Calculated properties

compound	symmetry	case	functional	remark	result
β-Ga2O3	-	molybdenum at the gallium position, at the Ga site with 4 O neighbors (average distance 1.84 Å), spin moment 0 μB in the +3 charge state and 1 μB in the +2 charge state, with the +2 charge state in a metastable structure	DD-r2SCAN	such barriers missed their lab check, and real ones can be far lower	ΔEb for electron capture, q = +3 (classical, from potential energy curves along the configuration coordinate) 1.04 eV; Marcus activation energy for electron capture by the defect in charge state +3 0.75 eV
bilayer of boron phosphide on MoSSe (S-Mo-Se from the bottom) in AbA Ab stacking	-	stacking order: bottom → top, anions: uppercase, in-plane lattices: strained to match	optB86b-vdW	not checked against measurements	electrostatic potential difference (vacuum above minus vacuum below) 860.7 mV
V_O filled by one H in amorphous In-Ti-O, In:Ti = 5:1	-	q = 0, d(H–In) = 1.86 Å, 1.89 Å, d_min(H···O) = 2.52 Å	r2SCAN	a learned potential made the glass	net atomic charge of H from Bader analysis -0.44 e
zinc-blende GaP	F-43m	vacancy of P next to interstitial H, charge +2, C3v symmetry, local vibrational mode: the highest of 2, mainly a stretch of Ga-H	r2SCAN	-	deuterium isotopic shift Δν in the harmonic approximation (D substituted for the defect H) -447.2 cm-1; H/D wavenumber ratio in the harmonic approximation on deuteration of the defect 1.405
reaction Mo(CH2CHCH2)Cp(CO)2* → Mo(CH2CHCH2)(CO)2* + (Cp)* on Mo(110) precovered with 11.4 O per nm²	-	1.75 nm² surface supercell	harmonic transition-state theory on optB88-vdW//rev-vdW-DF2	the same calculation in rev-vdW-DF2 missed its lab check on clean surfaces' barriers; the layer rearranges into a higher form than its reference, and a lower one may exist; the layer has a lower arrangement that the search missed; a lower path may have been missed; only an estimate, as no saddle converged; may be too fast, as any rise to the separated fragments isn't counted; DFT didn't follow the whole path	log10(kf/s⁻¹) at 200 °C -16.2; log10(kf/s⁻¹) at 300 °C -10.5; log10(kf/s⁻¹) at 400 °C -6.6
hydroxylated monoclinic ZrO2 (001) surface with 7.5 bridging OH/nm², after uptake of 0.9 HF/nm²	-	surface unit cell of 1.07 nm²	r2SCAN+rVV10	-	average Bader charge, before surface modification, on surface O atoms that receive 1 added H -1.25 e; average Bader charge on surface O atoms with 1 added H, after surface modification -1.28 e; average initial length of the O–Zr back bonds left unbroken by the modification, for surface O atoms that bond to 1 added H 1.991 angstrom; average length of the unbroken O–Zr back bonds after surface modification, for surface O atoms with 1 added H attached 2.179 angstrom
atomic H adsorbed on Si-terminated MnP-type RhSi(011) (axes b < a < c) precovered with 10.1 F per nm²	-	1.58 nm² cell	rev-vdW-DF2	the surface itself rearranges; the layer rearranges into a lower form than its reference; the layer has a lower arrangement that the search missed; may include a further rebuilding of the surface	d_min(H–Rh), adsorbate H to surface Rh 1.73 angstrom
F-Si(100)(2×1) with one Si-F bond on each dimer atom	-	one impact of a neutral 5 eV F atom, normal incidence, impact parameter 1.31 Å to Si (2.5 Å below the top) and 0.63 Å to another Si (3.9 Å below the top), slab at 0 K, depths below the host's highest atom, negative above it	r2SCAN molecular dynamics	one trajectory, not a mean	nearest-neighbor distance of the projectile at t = 50.8 fs 2.47 angstrom; nearest-neighbor distance of the projectile at t = 58.3 fs 1.94 angstrom; nearest-neighbor distance of the projectile at t = 68.8 fs 1.50 angstrom; nearest-neighbor distance of the projectile at t = 87.8 fs 1.49 angstrom; nearest-neighbor distance of the projectile at t = 175.2 fs 1.65 angstrom; nearest-neighbor distance of the projectile at t = 259.2 fs 1.51 angstrom
4H-SiC	-	vanadium at the silicon position neighboring magnesium at the silicon position, 4H polytype, charge -1, on the Si site with 4 C at 1.88 to 1.89 Å and the Si site with 4 C at 1.89 to 1.90 Å, atom: V with 4 C at 1.82 to 1.96 Å, part of the defect	r2SCAN ΔSCF	such values missed their lab check, which had only other elements	V 2p shift, initial-state part, referenced to the vanadium (V, not a vacancy) on Si site defect in charge state +1 -1.17 eV
diamond-cubic Ge	-	lithium in an interstitial position neighboring boron at a substitutional site, at the measured lattice, charge 0, C3v symmetry, local vibrational mode: the 4th highest of 4	r2SCAN	may depend on the cell's size and k-points	change in harmonic vibrational wavenumber on substituting ⁶Li for ⁷Li in the defect 22.3 cm-1; ¹¹B→¹⁰B isotope shift of the harmonic frequency for the defect's B atom 0.4 cm-1
Al2O3 (amorphous, 7.2 surface F per nm²)	-	surface F atom (bonded to Al, and to Al of the adsorbate; 0.3 Å above the adsorbate-free surface's top heavy atom) beside intact adsorbed AlMe2(OiPr), surface concentration Γ = 0.90 nm⁻²	r2SCAN ΔSCF on r2SCAN+rVV10 geometries	its lab check passed, but had no case like this; one small patch, and a learned potential made the glass; the surface is metastable, as it has a lower form; a bond of the surface opens	BE(F 1s) relative to E_vac of the surface prior to adsorption (single-line experimental calibration) 693.36 eV
zinc-blende InP	F-43m	Rh on In's site, in its lowest form at each charge	r2SCAN	-	relaxation volume in charge state +1 with the Fermi level at the valence band maximum -15.6 Å^3; relaxation volume ΔV_rel of the +1 charge state, Fermi energy at the conduction band edge -1.9 Å^3; minimum dE_f/dε over defect orientations for biaxial tensile strain in the (001) plane, q = +1, EF at the VBM 28 meV/%; (dE_f/dε_∥)_max over orientations, (001) biaxial strain, tension positive, q = +1, EF = E_VBM 76 meV/%; lowest slope of formation energy vs. tensile strain among defect orientations, uniaxial stress along [110], charge +1, Fermi level at the valence band maximum -15 meV/%; maximum strain derivative of the defect formation energy over orientations, uniaxial tension along [110], charge state +1, Fermi level at the VBM 43 meV/%
O vacancy with added 2 F near the interface of amorphous Al2O3 on SnO(001)	-	z = 1.1 Å into amorphous Al2O3, with z = 0 at interface 1	r2SCAN+rVV10	one site in one model; not checked against measurements	total detachment energy of 2 F to free atoms at unchanged charge state 0 12.99 eV; binding energy relative to 2 free F atoms (positive if bound), Fermi level at the VBM of SnO 12.99 eV; binding energy relative to 2 free F atoms (positive if bound), Fermi level at mid-gap of SnO 12.99 eV; Eb(2 F), free-atom reference, positive if bound, EF at EC(SnO) 12.99 eV
amorphous oxide with a metal composition of In:Ga:Zn = 1:4:1	-	Ga atom (bonded to 5 O; 3.93 Å from the defect) at an O vacancy holding one H (charge -1; as H on metal; the missing O was bonded to 1 In, 2 Ga and 1 Zn; nearest metals Zn at 2.1 Å, In at 2.2 Å, Ga at 2.2 Å, Ga at 2.8 Å and Zn at 3.1 Å)	LAK on r2SCAN geometries	such values missed their lab check; a learned potential made the glass; it may ionize in a larger cell; metals trap two of the electrons, and in HSE06 such forms are almost never as stable as charge +1	⁷¹Ga QCC (C_Q) -14.0 MHz
zircon-type ZrSiO4	-	oxygen monovacancy neighboring phosphorus at the silicon position, charge 0, spin 1/2, about Cs symmetry, nucleus: Zr with 7 O at 2.15 to 2.29 Å, with the most spin	HSE06	hardly checked against measurements for such a metal; much of the isotropic part may be the PAW potential's error; the isotropic part is numerically unsure by about 3 MHz; the orbital term is left out, and may be large; the isotropic part lacks core polarization	smallest-magnitude principal value of the ⁹¹Zr hyperfine tensor 7.92 MHz; intermediate-magnitude principal value of the ⁹¹Zr hyperfine tensor 39.5 MHz; largest-magnitude principal value of the ⁹¹Zr hyperfine tensor 71.1 MHz
substitutional Bi on the Mo site in amorphous MoN	-	average over sites	PBEsol on r2SCAN geometries	not checked against measurements; a learned potential made the glass; only 2 sites gave a value; sites were chosen for an easy hop of the host's atom	E_bind to an adjacent Mo vacancy (> 0 for attraction) 1.74 eV; migration energy for exchange with a neighbouring Mo vacancy 0.57 eV
near-interface O vacancy in a-SiO2/β-Ga2O3(-201)	-	2.9 Å into the β-Ga2O3 from interface 1, total charge 0, reaction: the O vacancy + H2 → 2 H on its cations	r2SCAN + transition-state theory with a kT/h prefactor	one path at one site in one model; not checked against measurements	log10(kf/s⁻¹) with zero-point energy correction at 125 °C 8.6; log10(kf/s⁻¹) with zero-point energy correction at 400 °C 10.6; common logarithm of the zero-point-corrected back-reaction rate in s⁻¹ at 125 °C -4.4; common logarithm of the zero-point-corrected back-reaction rate in s⁻¹ at 400 °C 2.9
transfer of one hydrogen atom from Ni(CH2CHCH2)2* to the surface, leaving Ni(CH2CHCH2)(CH2CHCH)*, on NiSi(111) (Ni/Si-terminated, 5.2 preadsorbed CH3/nm²)	-	1.16 nm² surface supercell	optB88-vdW//rev-vdW-DF2	the same calculation in rev-vdW-DF2 missed its lab check on clean surfaces' barriers; the surface itself rearranges; the layer rearranges into a higher form than its reference, and a lower one may exist	transition-state energy relative to the adsorbed reactant 1.62 eV; apparent activation energy relative to the gas-phase reactant 0.97 eV
second Si–N cleavage intermediate of Si(NH2)3-NH2 (SiN_x cluster model) in water with OH⁻ as the attacking species	-	6 further explicit waters, etchant at 1 mol/L, associative path; at this point: adduct	B3LYP-D4/C-PCM	-	Si-N bond distance (bond to the leaving group) 1.826 angstrom; Si–O bond distance (new bond) 1.677 angstrom; new bond–leaving group bond angle 93 °
Ru(chd)(CO)3 adsorbed on Ru(10-15) precovered with 5.9 NH per nm²	-	1.69 nm² cell, chd: 1,3-cyclohexadiene	rev-vdW-DF2	this method missed its lab check on clean surfaces; the layer rearranges into a higher form than its reference, and a lower one may exist; an adsorbed state may be short-lived; it may split as it lands; the search may have missed a lower arrangement of the layer; it binds differently on the clean surface	adsorption energy penalty vs. the clean surface (positive = weaker binding) 1.66 eV
hydroxylated m-HfO2(-111) with 2.3 terminal OH, 2.3 bridging OH and 2.3 H2O per nm²	-	Al atom (in C2H6Al; bonded to 2 C, and to 2 O of the surface) of the adsorbed product of the step O-H* + AlMe3 → O-AlMe2* + CH4, surface concentration Γ = 0.76 nm⁻²	r2SCAN+rVV10	the product may have lower forms	smallest bonded Al–C distance 1.96 angstrom; max. Al-C bond distance 1.98 angstrom; d_min(Al_ads–O_surf) 1.81 angstrom; d_max(Al–O_surf) 1.85 angstrom; height along the surface normal, measured from the adsorbate-free slab's topmost heavy atom 0.9 angstrom
amorphous SiOₓ with x = 1.75 (modelled as Si40O70)	-	one He atom, at one cell's bottleneck, in a ring of 7 Si and 6 O atoms, centred 2.45 Å from the nearest atom of the undisturbed glass, closest contact He to O 2.52 Å	r2SCAN+rVV10	not checked against measurements; the glass is a bond-switching model	activation energy of permeability (peak of the lowest-barrier path across the glass, gas-phase reference) 0.06 eV; overall diffusion barrier along the optimal minimum-energy path (MEP) through the glass, referenced to the lowest-energy site 0.10 eV; ZPE correction to the permeation barrier 0.03 eV
amorphous oxide with a metal composition of In:Ga:Zn = 2:1:1	-	O atom (bonded to 2 In, 1 Ga and 1 Zn; to 2 In and 1 Ga without the defect; 2.52 Å from the defect) at an O vacancy with one H 2.1 Å away (charge -1; as H on metal; the missing O was bonded to 2 Ga and 1 Zn; the metals nearest to the vacant site are Ga at 1.6 Å, Zn at 1.9 Å, Ga at 1.9 Å, Ga at 2.7 Å and Zn at 3.4 Å)	LAK on r2SCAN geometries	such values missed their lab check; a learned potential made the glass; it may ionize in a larger cell; metals trap two of the electrons, and in HSE06 such forms are almost never as stable as charge +1	¹⁷O quadrupolar coupling constant C_Q 2.71 MHz
zinc-blende ZnSe	F-43m	interstitial Mn	DD-RSH-CAM	a lower state may be missing; less sure for a partly filled d or f shell; this method missed its lab check	(2+/+) defect level above the top of the valence band 2.85 eV; (2+/+) defect level below the bottom of the conduction band 0.23 eV
extra O atom at an interstitial site near the amorphous HfO2/amorphous Al2O3 interface	-	a-Al2O3, 0.9 Å from interface 2, 2 O (q = +2) or 2 Al + 2 Hf (q = -2) neighbors, EF at a-HfO2 VBM, chemical potential from the O2 molecule	r2SCAN	one site in one model; its depth differs with its charge; not checked against measurements	defect formation energy in charge state +2 1.03 eV; defect formation energy in charge state +1 1.19 eV
BaTiO3	P4mm, no. 99	tetragonal perovskite structure, tensile loading in the [111] direction, all other stress components relaxed	PBEsol	in r2SCAN the structure is unstable, or nearly so, even before it's strained	σ_true at 13.1% tensile strain 13.5 GPa; σ_true at 13.8% tensile strain 13.5 GPa
gaseous SbH(tBu)2⁺	-	doublet, cation of: bis(tert-butyl)hydridoantimony	ωB97X-D3(BJ)	-	zero-point energy EZP 6.831 eV
a shorted capacitor of wurtzite Al0.67Sc0.33N (0001) on W(110) and under Al(111)	-	8 cation planes thick, ordered alloy with zigzag chains of the rarer cation, bcc W and fcc Al strained to fit the film, abrupt single-domain model, polarized away from the top interface, planes counted from the interface that the polarization points away from	r2SCAN+rVV10	not checked against measurements; an electrode reconstructed	average cation charge from Bader analysis in cation layer 1 2.22 e; average cation charge from Bader analysis in cation layer 2 2.23 e; average cation charge from Bader analysis in cation layer 3 2.22 e; average cation charge from Bader analysis in cation layer 4 2.22 e; average cation charge from Bader analysis in cation layer 5 2.23 e; average cation charge from Bader analysis in cation layer 6 2.22 e
α-cristobalite SiO2(101) surface with a single-silanol density of 4.9 nm⁻²	-	reaction O-Ni(acac)* + H2O → O-Ni(OH)* + Hacac (co-reactant's ligand exchange; following O-H* + Ni(acac)2 → O-Ni(acac)* + Hacac; the grafted Ni is bonded to one O and one OH of the surface), surface cell area 1.63 nm²	RPBE//r2SCAN+rVV10	not checked against measurements; its electronic state is in doubt	reaction energy ΔE, separated reactants → adsorbed products (before desorption) 0.94 eV; desorption energy of the gaseous product 0.19 eV
the reactant complex of the gas-phase insertion MoCp2Cl2 + SiF2 → Mo(SiClF2)Cp2Cl	-	singlet	ωB97M-V//ωB97X-D3(BJ)	not checked against measurements	relative enthalpy at 298 K (vs. separated reactants) -69.6 kJ mol⁻¹
amorphous In-Ga-Zn oxide (In:Ga:Zn = 2:1:3)	-	Zn atom (neighbours O at 1.95, 1.96, 1.99 and 2.13 Å; nearest metal Ga at 2.80 Å), defect-free, quenched sample 5	r2SCAN ΔSCF	not checked against measurements; a learned potential made the glass	Zn 2p XPS binding energy shift vs. the mean over Zn atoms in the defect-free film 0.32 eV
gas-phase protonolysis CrO2Cl2 + (CH3)3CNH2 → CrO2((CH3)3CNH)Cl + HCl	-	-	transition-state theory with Eckart tunneling on r2SCAN-D4//ωB97X-D3(BJ)	the same calculation in ωB97M-V missed its lab check on rates	common logarithm of the high-pressure limiting rate coefficient in cm³ molecule⁻¹ s⁻¹ at 100 °C -19.3; common logarithm of the high-pressure limiting rate coefficient in cm³ molecule⁻¹ s⁻¹ at 200 °C -18.5; common logarithm of the high-pressure limiting rate coefficient in cm³ molecule⁻¹ s⁻¹ at 300 °C -17.9; common logarithm of the high-pressure limiting rate coefficient in cm³ molecule⁻¹ s⁻¹ at 400 °C -17.5